BiO$_{2}$ in No. 15 was studied in PBEsol+D3(BJ) (remark: doubtful: it includes the strain energy of another functional's geometry), where its formation enthalpy equals -1.00 eV atom⁻¹.
Within GGA-PBEsol, ordered InAs$_{0.5}$Sb$_{0.5}$ in No. 129 is found to have a formation enthalpy of 0.00 eV atom⁻¹.
BiSb$_{3}$Se$_{4}$Te$_{2}$ in No. 8 was studied in PET-MAD-S 1.6+D3(BJ) (machine-learned potential), where its formation enthalpy equals -0.25 eV atom⁻¹.
Sc$_{3}$Ru$_{2}$Ni in No. 123 was studied in GGA-PBEsol, where its formation enthalpy equals -0.55 eV atom⁻¹.
CaMnFeSi2 in I-4m2 was studied in HSE (remark: doubtful: the cell isn't fully relaxed), where its formation enthalpy equals -0.29 eV atom⁻¹.
Within HSE, CuCoSnSe$_{4}$ in No. 74 is found to have a formation enthalpy of -0.39 eV atom⁻¹.
FeBi$_{2}$F$_{8}$ in No. 12 was studied in r²SCAN, where its formation enthalpy equals -2.52 eV atom⁻¹.
VSe$_{2}$ in No. 12 was studied in LDA (remark: doubtful: it includes the strain energy of another functional's geometry), where its formation enthalpy equals -0.73 eV atom⁻¹.
Within HSE, Al8C2S7O in Cm is found to have a formation enthalpy of -1.00 eV atom⁻¹.
NiAs-type BaO in No. 194 was studied in mBEEF (remark: doubtful: it includes the strain energy of another functional's geometry), where its formation enthalpy equals -2.80 eV atom⁻¹. Experiment gives BaO (NaCl type, Fm-3m) a formation enthalpy of -553.5 kJ/mol (298 K).
Within MACE-MPA-0 (machine-learned potential), B$_{4}$AsP$_{3}$ in No. 215 is found to have a formation enthalpy of -0.31 eV atom⁻¹.
Within GGA-PBEsol, Cs$_{2}$SnCl$_{4}$I$_{2}$ in No. 139 is found to have a formation enthalpy of -1.42 eV atom⁻¹.
Within GGA-PBEsol, TiMoN in No. 109 is found to have a formation enthalpy of -0.98 eV atom⁻¹.
Within HSE, Ti6CO2 in Pnnm (remark: doubtful: it includes the strain energy of another functional's geometry) is found to have a formation enthalpy of -1.52 eV atom⁻¹.
Ti$_{6}$GaC in No. 148 was studied in r²SCAN, where its formation enthalpy equals -0.40 eV atom⁻¹.
LaRhPdP2 in P4/nmm was studied in GGA-PBEsol, where its formation enthalpy equals -1.19 eV atom⁻¹.
Within mBEEF, Fe$_{3}$Co$_{2}$NiGe$_{3}$ in No. 38 (remark: doubtful: it includes the strain energy of another functional's geometry) is found to have a formation enthalpy of -0.17 eV atom⁻¹.
Co$_{10}$MoWSi$_{8}$ in No. 139 was studied in MACE-MPA-0 (machine-learned potential), where its formation enthalpy equals -0.41 eV atom⁻¹.
A freestanding sheet of Hf$_{3}$TiS$_{4}$Se$_{4}$ in No. 8 (1 layer thick) was studied in rev-vdW-DF2 (remark: doubtful: it includes the strain energy of another functional's geometry), where its formation enthalpy equals -1.38 eV atom⁻¹.
MgSc$_{2}$SnSi in No. 26 was studied in SCAN+rVV10 (remark: doubtful: it includes the strain energy of another functional's geometry), where its formation enthalpy equals -0.64 eV atom⁻¹.
HfTiN2 in P63/mmc was studied in rev-vdW-DF2 (remark: doubtful: it includes the strain energy of another functional's geometry), where its formation enthalpy equals -1.92 eV atom⁻¹.
Within HSE, Sc$_{3}$Cu$_{7}$Zn$_{2}$ in No. 166 is found to have a formation enthalpy of -0.20 eV atom⁻¹.
Within PET-OMat-S (machine-learned potential), MgCuP in No. 189 is found to have a formation enthalpy of -0.43 eV atom⁻¹.
HfSc5Rh4In6 in Amm2 was studied in vdW-DF-C09 (remark: doubtful: it includes the strain energy of another functional's geometry), where its formation enthalpy equals -0.69 eV atom⁻¹.